Computed values

HfPd4In3 (I4/mmm)
functional: PBEsol
density of states within about 0.2 eV of the Fermi level: 0.265 states/eV per atom
shear modulus (Hill average): 46.33 GPa
Young's modulus (Hill average): 125.8 GPa
elastic constant C11: 232.3 GPa
elastic constant C12: 80.91 GPa
elastic constant C13: 130.0 GPa